Calculated properties

LDA gives HfTa3P4 in Pm-3m, cubic (remark: doubtful) a DOS near EF (about ±0.2 eV) of 0.679 states/eV per atom.

r2SCAN+rVV10 predicts that NbMoAl in Imma, orthorhombic has a DOS near EF (about ±0.2 eV) of 0.670 states/eV per atom.

LDA predicts that L12 NbRh3 ((111) biaxial strain, ε∥ = -3%, ε⊥ = 0) has a DOS near EF (about ±0.2 eV) of 0.520 states/eV per atom and a Fermi-surface average of vF of 5.609 10⁵ m/s.

GGA-PBEsol gives Mg3CuAg2 in P4/mmm, tetragonal (keeping the Mg3AuAg2 lattice) a DOS near EF (about ±0.2 eV) of 0.303 states/eV per atom, a Drude ħω_p (rms average over x, y and z) of 8.008 eV, an unscreened plasma energy in the basal plane of 8.134 eV, a c-axis unscreened plasma energy of 7.749 eV, a direction-averaged ρλ of 9.520 10⁻¹⁶ Ω m² and a resistivity–mean free path product in the basal plane of 9.187 10⁻¹⁶ Ω m².

HSE06 predicts that CeNiAs in P63/mmc, hexagonal has a DOS near EF (about ±0.2 eV) of 0.137 states/eV per atom, a degree of spin polarisation around EF of 41.87 % and a largest local magnetic moment (spin contribution) of 1.004 μB.

r²SCAN predicts that CdAgZn in P-6m2, hexagonal has a DOS near EF (about ±0.2 eV) of 0.226 states/eV per atom and a Fermi-surface average of vF of 11.98 10⁵ m/s.

HSE06 predicts that RuNiAl2 in Fm-3m, cubic has a DOS near EF (about ±0.2 eV) of 0.305 states/eV per atom and a Fermi-surface average of vF of 5.093 10⁵ m/s.

LDA (VWN) gives MgYAl4 in Immm, orthorhombic a DOS near EF (about ±0.2 eV) of 0.369 states/eV per atom.

r²SCAN gives Sc2P in P4/nmm a DOS near EF (about ±0.2 eV) of 0.719 states/eV per atom, a Drude ħω_p (rms average over x, y and z) of 3.141 eV, an unscreened plasma energy in the basal plane of 3.723 eV, a c-axis unscreened plasma energy of 1.369 eV, a direction-averaged ρλ of 16.45 10⁻¹⁶ Ω m² and a resistivity–mean free path product in the basal plane of 11.74 10⁻¹⁶ Ω m².

GGA-PBEsol predicts that TiVMo2N2 in Imm2 has a DOS near EF (about ±0.2 eV) of 0.535 states/eV per atom, a Hill-averaged shear modulus GH of 149.1 GPa, a Young's modulus E in the Hill approximation of 377.4 GPa, a Drude ħω_p (rms average over x, y and z) of 4.286 eV, a direction-averaged ρλ of 10.51 10⁻¹⁶ Ω m² and a νH of 0.265.

LDA gives HgBe3S2Te2 in P3m1, trigonal (remark: doubtful: it relaxed to a cell whose proportions differ from the given one's by over 8%) a DOS near EF (about ±0.2 eV) of 0.241 states/eV per atom.

r2SCAN+D3(BJ)-ATM+SOC gives HfPdCuIn in F-43m, cubic a DOS near EF (about ±0.2 eV) of 0.361 states/eV per atom and a Fermi-surface average of vF of 5.413 10⁵ m/s.